First-principles data

Crystal  System  Method  Remark  Result
amorphous HfO2 with 6.7 OH per nm²  dichlorobis(cyclopentadienyl)hafnium adsorbed on a full inhibitor layer of (dimethylamino)trimethylsilane (bound by SiMe3(NMe2) + H* → SiC3H9* + C2H7N; 2.5 per nm²), 1.19 nm² cell  transition-state theory on HSE06-D3(BJ)//r2SCAN+rVV10  not checked against measurements; one patch of a glass that a learned potential made; with estimated vibrations  Arrhenius activation energy of molecular desorption (250 °C) 0.84 eV; log10 of the rate constant of molecular desorption in s⁻¹ (150 °C) 7.6; log10 of the rate constant of molecular desorption in s⁻¹ (250 °C) 9.6; log10 of the rate constant of molecular desorption in s⁻¹ (350 °C) 10.8
bare W(110)  Mo(CO)6 adsorbed on a full inhibitor layer of 2,2,6,6-tetramethyl-3,5-heptanedione (enol) (bound by Hthd → C11H19O2* + ½ H2; 1.3 per nm²), 1.48 nm² cell  transition-state theory on r2SCAN+rVV10  not checked against measurements; it binds more strongly between the inhibitors; its electronic state is in doubt; with estimated vibrations  Arrhenius activation energy of molecular desorption (250 °C) 0.42 eV; log10 of the prefactor of molecular desorption in s⁻¹ (250 °C) 16.4; log10 of the rate constant of molecular desorption in s⁻¹ (150 °C) 11.4; log10 of the rate constant of molecular desorption in s⁻¹ (250 °C) 12.4; log10 of the rate constant of molecular desorption in s⁻¹ (350 °C) 13.0
a-SiO$_2$ with a surface OH coverage of 4.1 per nm²  bis(tert-butylimido)bis(dimethylamido)molybdenum adsorbed on a full inhibitor layer of butylphosphonic acid (bound by BuPO3H2 + OH* → PC4H10O3* + H2O; 3.4 per nm²), less one molecule per cell,, in-plane cell area 1.45 nm²  transition-state theory on optB88-vdW//r2SCAN+rVV10  not checked against measurements; one patch of a glass that a learned potential made; the slab has a lower form; with estimated vibrations  Arrhenius activation energy of molecular desorption (250 °C) 1.47 eV; log10 of the rate constant of molecular desorption in s⁻¹ (150 °C) 2.2; log10 of the rate constant of molecular desorption in s⁻¹ (250 °C) 5.6; log10 of the rate constant of molecular desorption in s⁻¹ (350 °C) 7.8
clean Ru(0001) surface  ethanethiol adsorbed, in-plane cell area 1.01 nm²  transition-state theory on r2SCAN+rVV10  -  Arrhenius activation energy of molecular desorption (250 °C) 1.85 eV; log10 of the prefactor of molecular desorption in s⁻¹ (250 °C) 17.4; log10 of the rate constant of molecular desorption in s⁻¹ (150 °C) -4.7; log10 of the rate constant of molecular desorption in s⁻¹ (250 °C) -0.4; log10 of the rate constant of molecular desorption in s⁻¹ (350 °C) 2.4; log10 of the rate constant of molecular desorption in s⁻¹ (450 °C) 4.4
a-Al$_2$O$_3$ with a surface OH coverage of 7.2 per nm²  bis(ethylcyclopentadienyl)ruthenium adsorbed on a full inhibitor layer of (dimethylamino)trimethylsilane (bound by SiMe3(NMe2) + H* → SiC3H9* + C2H7N; 2.7 per nm²), in-plane cell area 1.11 nm²  transition-state theory on HSE06-D3(BJ)//r2SCAN+rVV10  not checked against measurements; one patch of a glass that a learned potential made; the slab has a lower form; with estimated vibrations  Arrhenius activation energy of molecular desorption (250 °C) 0.74 eV; log10 of the rate constant of molecular desorption in s⁻¹ (150 °C) 9.4; log10 of the rate constant of molecular desorption in s⁻¹ (250 °C) 11.1; log10 of the rate constant of molecular desorption in s⁻¹ (350 °C) 12.2
a-Si$_3$N$_4$ with 4.3 NH$_2$/nm² and 4.3 NH/nm²  Mo(CO)6 adsorbed on a full inhibitor layer of benzenethiol (bound by PhSH + NH2* → C6H5S* + NH3; 3.4 per nm²), less one molecule per cell,, in-plane cell area 1.16 nm²  transition-state theory on ωB97M-V//r2SCAN+rVV10  not checked against measurements; one patch of a glass that a learned potential made; the slab has a lower form; with estimated vibrations  Arrhenius activation energy of molecular desorption (250 °C) 0.41 eV; log10 of the rate constant of molecular desorption in s⁻¹ (150 °C) 11.5; log10 of the rate constant of molecular desorption in s⁻¹ (250 °C) 12.5; log10 of the rate constant of molecular desorption in s⁻¹ (350 °C) 13.1